Computed values

Calculations on titanium (P6/mmm, hexagonal) with SCAN yield a N(E) within ~0.2 eV of E$_{F}$ of 0.857 states/eV per atom and a mean Fermi speed of 2.286 10⁵ m/s.
With r2SCAN, we obtain for Zr$_{2}$VC$_{3}$ (P-3m1, trigonal) a N(E) within ~0.2 eV of E$_{F}$ of 0.383 states/eV per atom, an orientationally averaged unscreened plasma frequency of 3.813 eV, an ω$_{p}$ (basal plane) of 3.696 eV, a ħω_p,c of 4.037 eV, a ρ$_{0λ}$ averaged over transport directions of 14.32 10⁻¹⁶ Ω m² and a basal-plane ρλ of 15.41 10⁻¹⁶ Ω m².
With LDA, we obtain for ScGe2 (Cmcm) a N(E) within ~0.2 eV of E$_{F}$ of 0.375 states/eV per atom.
With AM05, we obtain for ZrTiGe$_{2}$Si$_{2}$ (C2/m, monoclinic) a N(E) within ~0.2 eV of E$_{F}$ of 0.587 states/eV per atom.
With LDA, we obtain for LaYAg$_{2}$ (P4/mmm, tetragonal) a N(E) within ~0.2 eV of E$_{F}$ of 0.906 states/eV per atom and a mean Fermi speed of 3.926 10⁵ m/s.
Calculations on Mg$_{2}$CoZn$_{2}$Cu (C2/m, monoclinic) with r2SCAN yield a N(E) within ~0.2 eV of E$_{F}$ of 0.406 states/eV per atom.
Calculations on titanium digermanide (Fddd, orthorhombic) (constrained to the TiSi$_{2}$ lattice) with optPBE-vdW yield a N(E) within ~0.2 eV of E$_{F}$ of 0.342 states/eV per atom.
With r2SCAN, we obtain for Ti$_{2}$AgH$_{2}$ (I4/mmm, tetragonal) a N(E) within ~0.2 eV of E$_{F}$ of 0.662 states/eV per atom.
Calculations on ScHfSnN (P6$_{3}$mc, hexagonal) with HSE06 yield a N(E) within ~0.2 eV of E$_{F}$ of 0.316 states/eV per atom.
Calculations on TaZr2S6 (P-3m1) with HSE06+D3(BJ) yield a N(E) within ~0.2 eV of E$_{F}$ of 0.244 states/eV per atom.
Calculations on Ga$_{2}$NP (P3m1, trigonal) (-1.2% (10-10) biaxial strain) with PBEsol (remark: doubtful: the average over energy may be far from the value at the Fermi level itself, and can even change the other way) yield a N(E) within ~0.2 eV of E$_{F}$ of 0.075 states/eV per atom.
With r2SCAN+D3(BJ)-ATM+SOC, we obtain for YZnSi (I41md) (on the lattice of LaZnSi) a N(E) within ~0.2 eV of E$_{F}$ of 0.403 states/eV per atom.